TiTaWAl [P4mm]
functional: MS-PBEl
near-Fermi-level density of states (DOS, window half-width ≈ 0.2 eV): 0.572 states/eV per atom
⟨vF⟩: 2.984 10⁵ m/s

V3Cr4W [Im-3m, #229]
functional: MACE-MPA-0 (machine-learned potential)
arithmetic mean of the Voigt and Reuss shear moduli: 109.1 GPa
Young's modulus E in the Hill approximation: 290.4 GPa
stiffness matrix element C11: 507.9 GPa
stiffness matrix element C12: 175.9 GPa
stiffness matrix element C44: 81.81 GPa
largest normal-mode wavenumber at the simulation cell's Brillouin-zone center: 346.8 cm-1

La2YCu3O6 [C2/m, #12]
functional: HSE06
computed direct band gap: 3.955 eV

VTlF2 [R-3m, #166], (11-20)-oriented surface, film 8.2 angstroms in thickness
functional: CHGNet 0.3.0 (machine-learned potential)
surface energy: 0.47 J m-2

ScSbTe [I4/mmm, #139], (100)-oriented surface, film 4.1 angstroms in thickness
functional: PBEsol
electron affinity (EA): 4.23 eV

SrLaCoH6 [F-43m], (110) surface, 5.1 Å film
functional: HSE06
magnetic moment per atom: 0.22 μB per atom

Sr3Au2Sn2 [C2/m, #12], (001)-oriented surface, film 22.7 angstroms in thickness
functional: HSE06
computed Eg: 0.00 eV

ScInO3 [R-3, #148]
functional: AM05
computed Eg: 3.02 eV

cinnabar-type HgSe, Ge_{Hg}, substitution level 1/12
functional: mBEEF
remark: doubtful: it includes the strain energy of another functional's geometry
ΔE_sub: 0.85 eV

ordered Na0.625Li0.375 [Im-3m, #229], Mg_{Na} (next to 8 Na), substitution level 1/20
functional: AM05
remark: doubtful: it includes the strain energy of another functional's geometry
ΔE_sub: 0.39 eV

cubic K2GeF6, (110)-oriented surface, film 11.6 angstroms in thickness
functional: r2SCAN+rVV10
valence band maximum below the vacuum level: 9.08 eV

Sc8ZrN6 [R-3]
functional: PBEsol
B0: 133 GPa

ZrPd2Zn2 [P4/mbm]
functional: r2SCAN
average volume per atom: 15.7 Å³/atom

FeIr2Al4 [P4/mmm, #123]
functional: LDA
remark: doubtful: it includes the strain energy of another functional's geometry
E_f: -0.69 eV per atom

PtNi6Cu [P4/mmm, #123]
functional: HISS
magnetic moment per atom: 0.73 μB per atom

Ta5Mo4Pt [P4/mmm, #123], (110)-oriented surface, film 4.6 angstroms in thickness
functional: PBEsol
vacuum work function: 4.61 eV

ordered W0.625Mo0.375 [P4/mmm, #123], (110)-oriented surface, film 11.1 angstroms in thickness
functional: r2SCAN
vacuum work function: 4.71 eV

Mg2C3 [C2/m], (010) surface, 9.3 Å film
functional: LDA
remark: doubtful: it includes the strain energy of another functional's geometry
surface energy: 0.90 J m-2

D022 TaAl3, Re_{Al} (site 1 of 2), substitution level 1/27
functional: HSE06
ΔE_sub: 1.94 eV

Ta3TiC2Sn2 [P3m1, #156]
functional: HSEsol+SOC
near-Fermi-level density of states (DOS, window half-width ≈ 0.2 eV): 0.339 states/eV per atom

KSr2InBr6 [R3, #146], neutral V_{Sr} (site 1 of 2), 30-atom supercell, elemental reference states
functional: PBEsol
E_f: 4.64 eV

NiB [Cmcm], O substituting for B, 1 in 12
functional: r2SCAN+rVV10
near-Fermi-level density of states (DOS, window half-width ≈ 0.4 eV): 0.355 states/eV per atom

Cd3ZnS3Te [P3m1], Mn substituting for Zn, 1 in 4
functional: HSEsol
computed largest Eg near the Fermi energy: 0.584 eV
computed energy separation between the highest filled and lowest empty states: 0.584 eV
total spin moment ms of the cell: 5 Bohr magnetons
largest local magnetic moment (spin contribution): 4.510 Bohr magnetons

Cu2NiSiO5 [C2/m]
functional: LDA
near-Fermi-level density of states (DOS, window half-width ≈ 0.4 eV): 0.506 states/eV per atom
spin polarisation in the vicinity of the Fermi level: -15.69 %
largest local magnetic moment (spin contribution): 1.503 Bohr magnetons

Pd25Ge9 [P-3, #147]
functional: PBEsol
E_f: -0.49 eV per atom

Sc2Rh3Ga [P-3m1], neutral Rh vacancy (next to 3 Ga and 5 Sc), 36-atom cell, from the pure elements
functional: MS0
remark: doubtful: it includes the strain energy of another functional's geometry
E_f: 1.95 eV

Zr4CoPd [P4/mcc, #124], (101)-oriented surface, film 8.2 angstroms in thickness
functional: HSE12
remark: doubtful: it includes the strain energy of another functional's geometry
surface energy: 1.80 J m-2

ScCuZnAl [F-43m, #216], neutral Sc_{Cu}, 32 atoms per supercell
functional: HSE06
near-Fermi-level density of states (DOS, window half-width ≈ 0.4 eV): 0.349 states/eV per atom

WSi4C5 [P3m1], Ge substituting for Si (site 2 of 4), 1 in 16
functional: mBEEF
near-Fermi-level density of states (DOS, window half-width ≈ 0.4 eV): 0.190 states/eV per atom

ScTa6Nb2 [Immm, #71]
functional: r2SCAN-L
near-Fermi-level density of states (DOS, window half-width ≈ 0.4 eV): 1.387 states/eV per atom

ordered W0.4Mo0.6, (110) surface slab, thickness ≈ 9 Å, Nb substituted for the outermost Mo
functional: r2SCAN
near-Fermi-level density of states (DOS, window half-width ≈ 0.2 eV): 0.699 states/eV per atom

ScAuAg [P4/mmm], (110) surface, 9.9 Å film
functional: HSE06
near-Fermi-level density of states (DOS, window half-width ≈ 0.2 eV): 0.473 states/eV per atom